## gas-phase abstraction Co(Me-amd)2 + CH3 → Co(CH3NC(CH2)NCH3)(Me-amd) + CH4, Me-amd: N,N'-dimethylacetamidinate
ωB97X-D3(BJ) results
remark: a ground state's spin is unsure
Hirshfeld partial charge on the Co atom of the first product: 0.37 e